{"compound": "a shorted capacitor of polar (Pca21) Hf0.5Zr0.5O2 (001) between Ti-ended TiN(111) electrodes", "system": "8 cation planes thick, ordered alloy, rock-salt TiN strained to fit the film, abrupt single-domain model, polarization counted from cubic fluorite, with Ru in place of the metal of the electrode's first plane at its top interface, at the bottom electrode", "method": "spin-polarized r2SCAN+rVV10 on geometries relaxed without spin", "remark": "the same calculation in r2SCAN+rVV10 missed its lab check; includes any change in the interface's bonding", "n-type Schottky barrier for P away from the electrode relative to P toward it [eV]": 0.78}
{"compound": "a shorted capacitor of tetragonal (P4mm) PbTiO3 (001) between Au(001) electrodes", "system": "17 cation planes thick, ending in TiO2, fcc Au strained to fit the film, abrupt single-domain model", "method": "PBEsol on r2SCAN+rVV10 geometries", "remark": "the same calculation in r2SCAN+rVV10 missed its lab check; the electrode is strained by up to 5.7%; sensitive to the k-mesh; a band edge is near the Fermi level in r2SCAN+rVV10, so carriers may spill into the film; includes any change in the interface's bonding", "n-type Schottky barrier for P away from the electrode relative to P toward it [eV]": 0.83}
{"compound": "shorted capacitor of tetragonal (P4mm) BaTiO3 (001) between Ru(0001) electrodes", "system": "11 cation planes thick, ending in TiO2, hcp Ru strained to fit the film, abrupt single-domain model", "method": "PBEsol with a finer k-mesh on r2SCAN+rVV10 geometries", "remark": "the same calculation in r2SCAN+rVV10 missed its lab check; carriers spilled into the film in r2SCAN+rVV10, so barriers and fields reflect a pinned band edge, not the interface; includes any change in the interface's bonding", "n-type Schottky barrier for P away from the electrode relative to P toward it [eV]": 0.27}
{"compound": "(001)-oriented polar orthorhombic Hf0.5Zr0.5O2 (space group Pca2_1) between short-circuited (110)-oriented molybdenum electrodes", "system": "8 cation planes thick, ordered alloy, bcc Mo strained to fit the film, abrupt single-domain model, polarization counted from cubic fluorite, with Ti in place of the metal of the electrode's first plane at its top interface, at the top electrode", "method": "spin-polarized r2SCAN+rVV10 on geometries relaxed without spin", "remark": "the same calculation in r2SCAN+rVV10 missed its lab check; a band edge is near the Fermi level in r2SCAN+rVV10, so carriers may spill into the film; electrons in the film probably pin an interface's barrier; includes any change in the interface's bonding", "n-type Schottky barrier for P away from the electrode relative to P toward it [eV]": 0.79}
{"compound": "zero-bias junction of FE Hf0.5Zr0.5O2(001) (Pca2_1) with O-terminated RuO2(100) on both sides", "system": "8 cation planes thick, ordered alloy, rutile RuO2 strained to fit the film, abrupt single-domain model, polarization counted from cubic fluorite, with 1/2 O removed and 1/2 F added for each outermost cation at its top interface, at the top electrode", "method": "r2SCAN+rVV10", "remark": "this method missed its lab check; an electrode reconstructed; sensitive to spin; includes any change in the interface's bonding", "n-type Schottky barrier for P away from the electrode relative to P toward it [eV]": 0.97, "eff. screening length [Å]": 0.117}
{"compound": "zero-bias junction of FE HfO2(001) (Pca2_1) with N-terminated HfN(111) on both sides", "system": "8-cation-layer film, NaCl-type HfN coherently strained to it, single domain, atomically abrupt interfaces, cubic fluorite as the polarization reference", "method": "RPBE on r2SCAN+rVV10 geometries", "remark": "the same calculation in r2SCAN+rVV10 missed its lab check; the electrode is strained by up to 5.8%; an electrode reconstructed; includes any change in the interface's bonding", "n-type Schottky barrier for P away from the electrode relative to P toward it [eV]": -0.30}
{"compound": "a shorted capacitor of polar (Pca21) Hf0.5Zr0.5O2 (001) between Si-ended CoSi2(001) electrodes", "system": "8 cation planes thick, ordered alloy, fluorite-type CoSi2 strained to fit the film, abrupt single-domain model, polarization counted from cubic fluorite, with 1/2 O removed and 1/2 F added for each outermost cation at its top interface, at the top electrode", "method": "TASK on r2SCAN+rVV10 geometries", "remark": "the same calculation in r2SCAN+rVV10 missed its lab check; the electrode is strained by up to 5.1%; includes any change in the interface's bonding", "n-type Schottky barrier for P away from the electrode relative to P toward it [eV]": -0.77}
{"compound": "short-circuited TiN(111)/Al0.67Sc0.33N(0001)/TiN(111) capacitor with a wurtzite film and Ti-terminated electrodes", "system": "8 cation planes thick, ordered alloy with zigzag chains of the rarer cation, rock-salt TiN strained to fit the film, abrupt single-domain model, with Ta in place of the metal of the electrode's first plane at its top interface, at the bottom electrode", "method": "RPBE on r2SCAN+rVV10 geometries", "remark": "the same calculation in r2SCAN+rVV10 missed its lab check; the electrode is strained by up to 5.6%; an electrode reconstructed; includes any change in the interface's bonding", "n-type Schottky barrier for P away from the electrode relative to P toward it [eV]": -0.97}
{"compound": "a shorted capacitor of polar (Pca21) ZrO2 (001) between B-ended ZrB2(0001) electrodes", "system": "8 cation planes thick, AlB2-type ZrB2 strained to fit the film, abrupt single-domain model, polarization counted from cubic fluorite", "method": "PBEsol with a finer k-mesh on r2SCAN+rVV10 geometries", "remark": "the same calculation in r2SCAN+rVV10 missed its lab check; includes any change in the interface's bonding", "n-type Schottky barrier for P away from the electrode relative to P toward it [eV]": -0.47}
{"compound": "tetragonal P4mm BaTiO3(001) slab between two Ru-terminated RuAl(001) contacts held at the same potential", "system": "17-cation-layer film, BaO termination, CsCl-structured RuAl strained to the film lattice, abrupt monodomain model", "method": "r2SCAN+rVV10", "remark": "this method missed its lab check; the electrode is strained by up to 5.9%; carriers spilled into the film in r2SCAN+rVV10, so barriers and fields reflect a pinned band edge, not the interface; electrons in the film probably pin an interface's barrier; includes any change in the interface's bonding", "n-type Schottky barrier for P away from the electrode relative to P toward it [eV]": 0.21}
{"compound": "SrIrO3(001)/wz-GaN(0001)/SrIrO3(001) heterostructure in short circuit with IrO2 electrode termination at both interfaces", "system": "8 cation monolayers thick, cubic perovskite SrIrO3 strained to fit the film, single domain", "method": "r2SCAN+rVV10", "remark": "this method missed its lab check; an electrode reconstructed; an interface reacted; sensitive to spin; includes any change in the interface's bonding", "n-type Schottky barrier for P away from the electrode relative to P toward it [eV]": 0.18, "eff. screening length [Å]": 0.006}
{"compound": "a shorted capacitor of polar (Pca21) ZrO2 (001) between Ti-ended TiN(111) electrodes", "system": "8 cation planes thick, rock-salt TiN strained to fit the film, abrupt single-domain model, polarization counted from cubic fluorite, with 1/2 O removed for each outermost cation at its top interface, at the top electrode", "method": "TASK on r2SCAN+rVV10 geometries", "remark": "the same calculation in r2SCAN+rVV10 missed its lab check; a band edge is near the Fermi level in r2SCAN+rVV10, so carriers may spill into the film; electrons in the film probably pin an interface's barrier; includes any change in the interface's bonding", "n-type Schottky barrier for P away from the electrode relative to P toward it [eV]": 0.90}
{"compound": "a shorted capacitor of wurtzite Al0.86Sc0.14N (0001) between Ir(111) electrodes", "system": "8 cation planes thick, ordered alloy with zigzag chains of the rarer cation, fcc Ir strained to fit the film, abrupt single-domain model", "method": "PBEsol on r2SCAN+rVV10 geometries", "remark": "the same calculation in r2SCAN+rVV10 missed its lab check; includes any change in the interface's bonding", "n-type Schottky barrier for P away from the electrode relative to P toward it [eV]": -0.30}
{"compound": "shorted metal/Al0.67Sc0.33N/metal structure ((0001)-oriented wurtzite film, Ru(0001) electrodes)", "system": "8 cation planes thick, ordered alloy with zigzag chains of the rarer cation, hcp Ru strained to fit the film, abrupt single-domain model, with 1/3 N added for each outermost cation at its top interface, at the top electrode", "method": "LDA on r2SCAN+rVV10 geometries", "remark": "the same calculation in r2SCAN+rVV10 missed its lab check; includes any change in the interface's bonding", "n-type Schottky barrier for P away from the electrode relative to P toward it [eV]": 0.06}
{"compound": "polar o-phase (Pca21) Hf0.5Zr0.5O2 (111) layer between two grounded Pt (111) contacts", "system": "6 cation planes thick, ordered alloy, fcc Pt strained to fit the film, abrupt single-domain model, polarization counted from cubic fluorite, with Y in place of all the outermost cations and 1/2 O removed for each outermost cation at its top interface, at the top electrode", "method": "PBEsol with a finer k-mesh on r2SCAN+rVV10 geometries", "remark": "the same calculation in r2SCAN+rVV10 missed its lab check; an electrode reconstructed; includes any change in the interface's bonding", "n-type Schottky barrier for P away from the electrode relative to P toward it [eV]": 0.62}
{"compound": "(001)-oriented polar orthorhombic Hf0.5Zr0.5O2 (space group Pca2_1) between short-circuited (110)-oriented tungsten electrodes", "system": "8 cation planes thick, ordered alloy, bcc W strained to fit the film, abrupt single-domain model, polarization counted from cubic fluorite, with 1/2 F added for each outermost cation at its top interface, at the bottom electrode", "method": "RPBE on r2SCAN+rVV10 geometries", "remark": "the same calculation in r2SCAN+rVV10 missed its lab check; includes any change in the interface's bonding", "n-type Schottky barrier for P away from the electrode relative to P toward it [eV]": -0.41}
{"compound": "polar Pca2_1 Hf0.5Zr0.5O2(001) slab between two RuAl(110) electrodes held at the same potential", "system": "thickness = 8 cation planes, ordered alloy configuration, misfit strain applied to the CsCl-type RuAl electrodes, abrupt interfaces and a single domain assumed, polarization w.r.t. nonpolar cubic fluorite", "method": "spin-polarized r2SCAN+rVV10 on geometries relaxed without spin", "remark": "the same calculation in r2SCAN+rVV10 missed its lab check; includes any change in the interface's bonding", "n-type Schottky barrier for P away from the electrode relative to P toward it [eV]": -0.05}